Formula  Symmetry  Theory  Result
SnP2S6  R3  r²SCAN+rVV10 and r²SCAN  C15 2.5 GPa
Cu2MgSiS4  I-42m, tetragonal  r2SCAN meta-GGA  C11 113 GPa; C12 72.5 GPa; C13 66.3 GPa; C33 101 GPa; C44 44.1 GPa; C66 43.3 GPa
Ca4ZnCoSi4O14  P-4, tetragonal  r²SCAN+U and HSE06  C11 153 GPa; C12 94.9 GPa; C13 57.7 GPa; C33 164 GPa; C44 25.6 GPa; C66 58.1 GPa
Cu2InBSe4  I-4, tetragonal  r2SCAN meta-GGA  C16 -2.0 GPa
Ag2InGaS4  I-4, tetragonal  r2SCAN meta-GGA  C11 79.5 GPa; C12 56.5 GPa; C13 56.5 GPa; C33 74.3 GPa; C44 21.8 GPa; C66 27.2 GPa
Ba2YInTe5  Cmc21, orthorhombic  r²SCAN+rVV10 and r²SCAN  C44 14.6 GPa; C55 29.4 GPa; C66 19.3 GPa
Ba5(BO3)3(CN)  C2221, orthorhombic  r2SCAN meta-GGA  C11 125 GPa; C12 44.9 GPa; C13 52.5 GPa; C22 92.8 GPa; C23 47.0 GPa; C33 99.8 GPa
PbNi(SeO3)2  Cmc21  r²SCAN+U and HSE06  C11 160 GPa; C12 54.0 GPa; C13 44.8 GPa; C22 127 GPa; C23 41.1 GPa; C33 77.9 GPa
AlBS3  Cmc21, orthorhombic  r²SCAN+rVV10 and r²SCAN  C11 202 GPa; C12 15.0 GPa; C13 28.1 GPa; C22 45.0 GPa; C23 8.7 GPa; C33 226 GPa
Ba2SnOF6  Cc, monoclinic  r2SCAN meta-GGA  C11 92.2 GPa; C12 42.5 GPa; C13 39.9 GPa; C22 89.0 GPa; C23 50.2 GPa; C33 118 GPa
Ba2NbO(PO4)2F  P21, monoclinic  r2SCAN meta-GGA  C11 99.8 GPa; C12 23.5 GPa; C13 31.3 GPa; C22 71.1 GPa; C23 26.5 GPa; C33 100 GPa
Cu2MgSiTe3S  Cm, monoclinic  r²SCAN+rVV10 and r²SCAN  C11 103 GPa; C12 34.2 GPa; C13 51.8 GPa; C22 97.8 GPa; C23 47.7 GPa; C33 76.1 GPa
Ba3CrO6  Cmc21, orthorhombic  r2SCAN meta-GGA  C11 55.1 GPa; C12 25.0 GPa; C13 25.6 GPa; C22 50.0 GPa; C23 25.6 GPa; C33 83.6 GPa
AgMg2GaS4  I-42m, tetragonal  r2SCAN meta-GGA  C11 82.8 GPa; C12 56.0 GPa; C13 55.2 GPa; C33 74.4 GPa; C44 29.6 GPa; C66 31.9 GPa
(O2)SnF5  C2, monoclinic  r²SCAN+rVV10 and HSE06  C46 -0.1 GPa
Ag4HgSi2S7  Cc, monoclinic  r2SCAN meta-GGA  C46 0.3 GPa